Computed values

r²SCAN run on La5Os2O12 (lanthanum osmium oxide) (space group C2/m, No. 12) finished: cohesive energy including spin-orbit coupling = 6.51 eV per atom
r2SCAN+rVV10 run on VSb2Se4 (space group C2/m) finished: mh* (∥ b) = 2.1 mₑ, hole mass 10° off the bc-plane normal = 3.0 mₑ, mh at 10° to [001] = 8.7 mₑ
r2SCAN+rVV10 run on Sr3Pd2Sb4 (space group C2/m) finished: mean atomic volume = 27.1 Å3/atom
r²SCAN run on LaNiRuAs2 (space group P4/nmm) finished: real part of the dielectric function at 633 nm = 5.7, optical dielectric constant (imaginary part, 633 nm) = 16
r2SCAN+rVV10 run on Ba3Zr2S7 (barium zirconium sulfide) (space group I4/mmm, No. 139) finished: distance to the convex hull = 7 meV per atom, cohesive energy (E_coh) = 5.55 eV per atom, density = 4.26 g cm⁻³
r²SCAN run on Cr2SiB2 (space group Cmmm, No. 65) finished: mean atomic volume = 8.8 Å3/atom
r²SCAN run on ZrP2 (space group I4/mcm) finished: nearest-neighbour P–P distance = 2.17 Å, closest Zr–P contact distance = 2.74 Å
r²SCAN run on intermetallic Y5ScIn6 (space group Immm, No. 71) finished: partial DOS of Y 4d states at EF per eV and Y atom = 0.69, partial DOS of Sc 3d states at EF per eV and Sc atom = 0.83, partial DOS of In 5s states at EF per eV and In atom = 0.055, partial DOS of In 5p states at EF per eV and In atom = 0.19